Computed values

Within r²SCAN, AlGa4N2As3 (space group R3m, no. 160) (under biaxial strain of -0.5% in the (0001) plane) (remark: without LO-TO splitting) is found to have a highest Γ-point phonon frequency of 692 cm^-1.

Sc3H2FBr3I3 (space group Cm) was studied in HSE06+D3(BJ), where its B0 equals 37 GPa.

FeAgO4 (space group I-4) was studied in optB86b-vdW, where its D(E) averaged from about 0.2 eV below to about 0.2 eV above EF equals 0.558 states/eV per atom, its spin polarisation of the electronic states near the Fermi level equals 77.10 % and its maximum local spin moment equals 0.696 μB.

Within PET-OMat-S (machine-learned potential), Zn2Pb2STe3 (space group Pm, no. 6) is found to have a formation energy per atom of -0.40 eV atom⁻¹.

Ti4Si3Pd (space group P4/mmm) was studied in vdW-DF3-opt1, where its formation energy per atom equals -0.61 eV atom⁻¹.

Within r²SCAN, AgAuRb2Te2 (space group C2/m, no. 12) is found to have a mean distance between the tellurium site and the 2 closest atoms of 2.644 Å.

Within GGA-PBEsol, Al3Ga5Sb2As6 (space group Amm2, no. 38) is found to have an effective mass of electrons of 0.05 m_0.

ordered Sn0.25Si0.125Ge0.625 (space group Cm, no. 8) (under biaxial strain of +1% in the (001) plane) was studied in PET-MAD-S 1.6 (machine-learned potential) (remark: without LO-TO splitting), where its highest Γ-point phonon frequency equals 367 cm^-1.